Calculated properties

Q: What does RPBE on rescaled r²SCAN geometries give for interstitial P in TiAl in P4/mmm (under 1 bar of P2, if no compound forms) (remark: not checked against measurements; run without spin, though r2SCAN would give the crystal moments)?
A: The log10 of the phosphorus solubility (atoms per host atom) at 100 °C is -8.2, the log10 of the phosphorus solubility (atoms per host atom) at 400 °C is -6.9 and the log10 of the phosphorus solubility (atoms per host atom) at 800 °C is -6.3.

Q: What does RPBE on rescaled r²SCAN geometries give for interstitial P in Al3Sc in Pm-3m (under 1 bar of P2, if no compound forms) (remark: not checked against measurements)?
A: The log10 of the phosphorus solubility (atoms per host atom) at 100 °C is -20.4, the log10 of the phosphorus solubility (atoms per host atom) at 400 °C is -13.2 and the log10 of the phosphorus solubility (atoms per host atom) at 800 °C is -9.9.

Q: What does PBEsol on rescaled r²SCAN geometries give for interstitial P in Mo in Im-3m (under 1 bar of P2, if no compound forms) (remark: not checked against measurements)?
A: The log10 of the phosphorus solubility (atoms per host atom) at 100 °C is -41.1, the log10 of the phosphorus solubility (atoms per host atom) at 400 °C is -24.8 and the log10 of the phosphorus solubility (atoms per host atom) at 800 °C is -17.3.

Q: What does DFT (r2SCAN) give for P bound to a monovacancy in iridium in Fm-3m, cubic (vacancies in equilibrium, under 1 bar of P2, if no compound forms) (remark: not checked against measurements)?
A: The log10 of the phosphorus solubility (atoms per host atom) at 100 °C is -7.5, the log10 of the phosphorus solubility (atoms per host atom) at 400 °C is -5.5 and the log10 of the phosphorus solubility (atoms per host atom) at 800 °C is -4.5.